## Zr2Ag (I4/mmm)
DFT (r2SCAN) results
ρ0λ along c: 15.55 10⁻¹⁶ Ω m²

## Sc2PC2 (I4/mmm), same cell size and shape as Sc2BC2
DFT (r2SCAN) results
ρ0λ along c: 8.378 10⁻¹⁶ Ω m²

## IrCuAl4 (I422)
DFT (r2SCAN) results
ρ0λ along c: 16.25 10⁻¹⁶ Ω m²

## B11 TiAg (P4/nmm), +3% biaxial strain in (001), no Poisson relaxation
DFT (PBEsol) results
ρ0λ along c: 27.41 10⁻¹⁶ Ω m²
average in-plane stress (tensile positive): 6.834 GPa